Simulation summary

| crystal | space group | functional | result |
|---|---|---|---|
| Ge4HfZr | Amm2 | PBEsol | density 8.82 g/cc; signed distance to the hull of all other phases (positive above) -1 meV/atom; DOS at the Fermi level 0.28 per eV per atom |
| Ni7Sn | P-6m2 | r2SCAN | density 9.45 g/cc; signed distance to the hull of all other phases (positive above) 85 meV/atom; cohesive energy E_c 4.46 eV atom⁻¹; DOS at the Fermi level 1.19 per eV per atom |